Calculated properties

Formula  Symmetry  Case  Theory  Electron drift mobility in the field direction from Monte Carlo simulation [cm²/(V s)]
LiGa4As3Te2  I-4m2  bands: hse06, direction: fastest, kelvin: 300, field: 100, length: 50  ensemble Monte Carlo (on r2SCAN's valleys corrected by HSE06)  2500